| compound | space group | system | method | lowest zone-center optical phonon frequency (negative if imaginary) [cm⁻¹] |
|---|---|---|---|---|
| La₂LiNiSb₄ | P-4m2 | - | PET-OMat-S (machine-learned potential) | 49.71 |
| Al₃NNi | Pm-3m | - | PBEsol | 76.11 |
| germanium | I4/mmm | - | GFN1-xTB (tight binding) | 59.18 |
| silicon diselenide | Ibam | at the lattice parameters of SiS₂ | PET-MAD-S 1.6+D3(BJ) (machine-learned potential) | 68.67 |